Simulation summary

| Crystal | Theory | Remark | Diffusion barrier of the Cl_RhV_Rh pair along [001] [eV] | Diffusion barrier of the Cl_RhV_Rh pair along [1-30] [eV] | E_m(Cl_i) along [1-30], interstitial or interstitialcy [eV] |
|---|---|---|---|---|---|
| grain boundary diffusion of Cl along the Σ5 (310)[001] symmetric tilt grain boundary in fcc Rh | RPBE | the same calculation in r2SCAN missed its lab check | 1.34 | 1.35 | 0.96 |